Simulation summary

crystal	symmetry	system	functional	thermopower at 600 K for a doping level of 1e+18 cm⁻³ [uV/K]	thermopower at 600 K for a doping level of 1e+19 cm⁻³ [uV/K]	thermopower at 600 K for a doping level of 1e+20 cm⁻³ [uV/K]	thermopower at 600 K for a doping level of 1e+21 cm⁻³ [uV/K]
BaLaAgSe3	Cmcm	electrons	HSE06+SOC	-540	-343	-160	-48